BiCa2H (R-3m) by DFT-r2SCAN → net spin moment 0.00 Bohr magnetons per atom